When one monolayer of PbSnSe$_{2}$ in the SnS structure type, oriented with Sn,Se above and Pb,Se below (homogeneous switching at fixed cell, TS geometry) is calculated with r2SCAN+rVV10 (remark: not checked against measurements), the d$_{min}$(Pb–Se) for Pb with CN = 5 is 2.76 Å, the longest Pb–Se contact around Pb in 5-fold coordination is 3.13 Å, the d$_{min}$(Sn–Se) for Sn with CN = 5 is 2.70 Å and the longest Sn–Se contact around Sn in 5-fold coordination is 3.25 Å.